Simulation summary

alpha-Al2O3 (R-3c), S on O's site, net spin 0 μB at charge +2 and 1 μB at charge +1
functional: r2SCAN
remark: one charge is never the lowest (negative U)
mass-weighted atomic displacement between the relaxed +2 and +1 charge states: 3.88 amu^½ Å
peak atomic displacement for the +2/+1 charge-state pair: 0.62 angstrom

beta-Si3N4, P_{N} defect, on the N site with 3 Si neighbours at a mean 1.73 Å, net spin 0 μB at charge +2 and 1 μB at charge +1
functional: HSE06
remark: one charge is never the lowest (negative U)
mass-weighted atomic displacement between the relaxed +2 and +1 charge states: 3.82 amu^½ Å
peak atomic displacement for the +2/+1 charge-state pair: 0.58 angstrom

GaN, Co_{Ga} defect, net spin 4 μB at charge 0 and 3 μB at charge -1
functional: HISS
mass-weighted atomic displacement between the relaxed 0 and -1 charge states: 0.92 amu^½ Å
peak atomic displacement for the 0/-1 charge-state pair: 0.09 angstrom

Si, nearest-neighbor Zn_{Si}–Ni_{i} pair, net spin 2 μB at charge 0 and 1 μB at charge -1
functional: HSE06
remark: the spin is unsure
mass-weighted atomic displacement between the relaxed 0 and -1 charge states: 1.81 amu^½ Å
peak atomic displacement for the 0/-1 charge-state pair: 0.15 angstrom